Formula, Space group, Case, Functional, Remark, Result
TiSnS2Se2, Pm, at 2 GPa, rVV10, -, lowest optical phonon at the zone centre (negative if imaginary) 62.98 cm⁻¹
Y2ZrO5, Cmcm, -, r2SCAN meta-GGA, doubtful, hole mass (harmonic mean over directions) 1.344 m_e
CdHg2In3Sb3Se3, Cm, on the lattice of CdHg2In3Sb3S3, GGA-PBEsol, -, theoretical band gap 0.0 eV
Sn3C, R-3m, -, GGA-PBEsol, -, formation energy 0.6 eV per atom
Au3Ag2, C2/m, at 8 GPa, r2SCAN meta-GGA, -, lowest optical phonon at the zone centre (negative if imaginary) 68.42 cm⁻¹
ordered Si0.5Sn0.5, R-3m, "+1% uniaxial strain along [0001], other dimensions held", HSE06 hybrid DFT, -, density of states within about 0.2 eV of the Fermi level 0.117 states/eV per atom
Zr3N2, R-3m, -, r²SCAN+SOC, "doubtful: the average over energy may be far from the value at the Fermi level itself, and can even change the other way", density of states within about 0.2 eV of the Fermi level 0.425 states/eV per atom
SnSi2, C2/m, on the lattice of GeSi2, HSE06 hybrid DFT, -, theoretical band gap 0.4 eV
SrOsRuO6, P312, -, r2SCAN meta-GGA, -, lattice constant a 5.283 Å; lattice constant c 5.123 Å; density 6.368 g/cm³; mean distance to the nearest neighbour 1.986 Å
SrTiPt2Ga, I-4m2, -1% biaxial strain in the (001) plane, LAK, -, volume 21 Å³ per atom
ZrNbAl4, F-43m, -, SCAN, -, density of states within about 0.2 eV of the Fermi level 0.364 states/eV per atom
La2Ag2ZnHgGa4, C222, -, HSE06 hybrid DFT, -, formation energy -0.5 eV per atom